| Formula | Space group | System | Functional | Remark | Result |
|---|---|---|---|---|---|
| initially bare Si(100), with buckled dimers (p(2×2)), after adsorbing 6.8 HF per nm² | - | 1.18 nm² cell | HSE06//r²SCAN+rVV10 | a rebuilt layer, which a real surface needn't reach; r2SCAN+rVV10 missed its lab check on level shifts | HOMO level of the slab relative to vacuum -6.55 eV; CBM of the slab vs. vacuum -4.50 eV |
| transition state for gas-phase ligand exchange between HfCl$_{4}$ and Si$_{2}$H$_{6}$ to give HfHCl$_{3}$ and SiH$_{3}$SiH$_{2}$Cl | - | on the singlet surface | ωB97X-D3(BJ) | - | incipient Si–Cl bond distance 2.27 Å; MBO(Si···Cl) for the bond being formed 0.73 |
| gaseous Ge(NCO)4 | - | name: tetrakis(isocyanato)germane | PBE0-D3(BJ)//ωB97X-D3(BJ) | not checked against measurements | first vertical ionization energy 10.91 eV; first adiabatic ionization energy 10.67 eV; EA_ad 1.71 eV; anion vertical detachment energy 3.82 eV |
| homolytic cleavage of the Co–Br bond in gaseous CoBr | - | - | r²SCAN-D4//ωB97X-D3(BJ) | not checked against measurements; the double hybrid and the other functionals disagree | 0 K bond dissociation energy 3.46 eV |
| rutile TiO$_{2}$ | - | (111) film at +3% biaxial strain, space group Cc, the ideal rutile cell's axes a ≤ b | r²SCAN+rVV10 | not checked against measurements; functionals disagree on how polar it is; undoped rutile TiO2 comes out much too soft | average a-axis polar displacement of titanium atoms 0.031 Å; mean polar off-centring of titanium along the b axis 0.031 Å; mean polar off-centring of titanium along the c axis 0.032 Å |
| amorphous InGaZnO$_{4}$ (a-InGaZnO$_{4}$) | - | O atom (bonded to 2 In and 1 Zn; 3.72 Å from the defect) at an O vacancy holding one H (charge +1; as H on metal; the missing O was bonded to 1 In, 1 Ga and 1 Zn; nearest metals Ga at 2.0 Å, Zn at 2.0 Å, In at 2.5 Å, Zn at 3.2 Å and In at 3.4 Å) | r2SCAN | such values missed their lab check; a learned potential made the glass | NQCC C_Q for ¹⁷O 4.95 MHz; EFG asymmetry parameter η 0.34 |
| SiO$_{2}$/Si$_{0.75}$Ge$_{0.25}$(001) with the substrate at its relaxed lattice constant | - | Si atom (bonded to 4 O at 1.61 to 1.64 Å; 1.4 Å into the amorphous SiO2 from the interface) in a stack | HSE06 | one small model of the interface; the alloy is an ordered stand-in | ground-state intrinsic atomic orbital charge q$_{IAO}$ of Si 1.80 e |
| t-Hf$_{0.5}$Zr$_{0.5}$O$_{2}$ (001) slab in vacuum (P42/nmc, 4 cation layers) | - | orientation given in the axes of a 3.6 × 3.6 × 5.2 Å cell, Hf planes alternating with Zr planes, 2 H$_{2}$O per surface, in-plane cell area 26 Å² | r²SCAN+rVV10 | not checked against measurements | ΔE$_{bulk}$ of the parent phase relative to the m-phase (P21/c) 94.5 meV per cation |
| hydrogen-terminated (001) surface of GaP with 2×2 periodicity | - | reaction InCH3(g) → InCH3* (adsorption of a growth species), one H on each dimer, 1.18 nm² cell | RPBE//r²SCAN+rVV10 | not checked against measurements | adsorption energy (negative if bound) -0.12 eV |
| oxygen vacancy in amorphous indium–gallium–zinc oxide (In:Ga:Zn atomic ratio 5:1:6) | - | averaged over samples, Fermi level at E$_{C}$, chemical potential from ½O$_{2}$ | HSE06 | a learned potential made the glass; not checked against measurements | formation plus migration energy for long-range diffusion, from the lowest-energy site, charge state +2 2.94 eV |
| β-Si$_{3}$N$_{4}$(0001) surface with 6.0 NH$_{2}$ and 6.0 NH groups per nm² | - | Br atom (bonded to Br) of intact adsorbed Br2, θ = 0.67 nm⁻² | PBEsol ΔSCF on r²SCAN+rVV10 geometries | its lab check passed, but had no case like this; less sure, as electrons probably drifted into a level that the hole pulls down | Br 3d5/2 XPS binding energy referred to the vacuum level of the surface before adsorption and calibrated to a single measured peak 72.73 eV |
| one Na atom on free-standing pristine graphene, at 6% biaxial tension | - | - | rev-vdW-DF2 on r²SCAN+rVV10 geometries | not checked against measurements | energy barrier for passing through the monolayer from the landing site 10.82 eV |
| Ti–Nb pair (neutral atoms, isolated) | - | lowest electronic state identified | scalar-relativistic r²SCAN | - | energy gap between the two lowest electronic configurations found at 1.6 Å 0.27 eV; energy gap between the two lowest electronic configurations found at 1.8 Å 0.44 eV; energy gap between the two lowest electronic configurations found at 2 Å 0.26 eV |
| the aqueous cleavage of the Ge-O bond of Ge(OH)3-OGe(OH)3 (a cluster model of GeO2) by OH⁻ | - | 3 further explicit waters, etchant at 1 mol/L, associative path | LC-ωPBE-D3(BJ)/SMD//B3LYP-D4 | this method missed its lab check; the change with temperature is unreliable | base-10 logarithm of the per-bond Eyring rate in s⁻¹ at 80 °C and an etchant concentration of 1 mol L⁻¹ 6.4 |
| the reaction CH2CCCHCHC* → CHCCCHCHC* + H* on Ir(211) | - | - | harmonic transition-state theory on rev-vdW-DF2 | this method missed its lab check on barriers | decadic logarithm of the forward rate coefficient in s⁻¹ at 200 °C 7.1; decadic logarithm of the forward rate coefficient in s⁻¹ at 300 °C 8.3; decadic logarithm of the forward rate coefficient in s⁻¹ at 400 °C 9.2; common logarithm of the rate constant of the back reaction in s⁻¹ per site, at 300 °C and unit coverages 4.2 |
| boron nitride | F$\bar{4}$3m, No. 216 | B vacancy ($\mathrm{V_{B}}$), charge -2, spin 1/2, about C3v symmetry, nucleus: B with 4 N at 1.56 Å, 3.83 Å from the atom with the most spin, mean of 3 alike | HSE06 | - | C$_{Q}$(¹¹B) 0.06 MHz; atomic spin population (Voronoi partitioning) 0.004 electrons; atomic p spin population ρ$_{p}$ (PAW sphere) 0.002 electrons |